With DFT-LDA, we obtain for purple plague (Al2Au) a DOS within ~0.2 eV of EF of 0.308 states/eV per atom and a mean carrier speed at the Fermi energy of 10.84 10⁵ m/s.
With DFT (PBEsol), we obtain for GeS (space group R3m, no. 160) (remark: doubtful) a lattice constant c of 9.471 angstrom and a longest Ge bond length in the first coordination shell of 2.825 angstrom.
Experimentally, unstrained Co2Zr (Fd-3m) has a density of 8.46 g/cm³. With DFT (PBEsol), we obtain for Co2Zr (space group Fd-3m, no. 227) (biaxial ε∥ = +1%, (001) plane) a mass density of 8.710 g/cm³, an average nearest-neighbour interatomic distance of 2.541 angstrom, a shortest Zr–X distance (X in the first shell) of 2.806 angstrom, a longest Zr bond length in the first coordination shell of 2.959 angstrom and a (001) out-of-plane strain of -0.956 %.
With DFT (PBEsol), we obtain for Cd2Hg2S3Se (space group P3m1, no. 156) a minimum optical phonon frequency ω_min at the Γ point (imaginary modes negative) of 23.72 1/cm.
Calculations on Ge5SiSn2 (space group P3m1, no. 156) (biaxial ε∥ = -1.6%, (0001) plane) with PBE0 yield a calculated bandgap energy of 0.00 eV.
Calculations on CdSeSnTe (space group P3m1, no. 156) with DFT (PBE) yield a formation energy of -0.36 eV/atom.
With DFT-LDA, we obtain for BaO4VZn (space group I4mm, no. 107) (at 5 gigapascals) an a of 3.732 angstrom, a lattice constant c of 12.88 angstrom, a mass density of 5.883 g/cm³, an average nearest-neighbour interatomic distance of 1.992 angstrom, a shortest Zn–X distance (X in the first shell) of 2.238 angstrom and a longest Zn bond length in the first coordination shell of 2.238 angstrom.
Calculations on As2NbTa (space group Imm2, no. 44) (biaxial ε∥ = +2.4%, (100) plane) with MACE-MPA-0+D3(BJ) (machine-learned potential) yield a V/N of 17.5 Å³/atom.